Q: What does PBEsol on HSE06 geometries give for the Irᵢ defect in diamond cubic silicon (charge 0, spin 1/2, about Cs symmetry)?
A: The net unpaired spin on all iridium atoms combined is 0.09 electrons and the net unpaired spin on all silicon atoms combined is 0.91 electrons.